Compound; System; Theory; Remark; Harmonic vibrational wavenumber ν̃ [cm⁻¹]
α-cristobalite SiO2(101) with 4.9 single silanols per nm²; band of the bend of OH bonded to Hf (one mode per cell) at the reacting site after the step O-HfCl(OH)2* + H2O → O-Hf(OH)3* + HCl (earlier: HfCl4 binds at O-H and loses Cl as HCl, then H2O replaces the grafted group's Cl with OH, releasing HCl (twice)), 1.6 nm² cell; rev-vdW-DF2; "such values missed their lab check in r2SCAN+rVV10; the product may have lower forms; less sure, as it couples to atoms that were held"; 737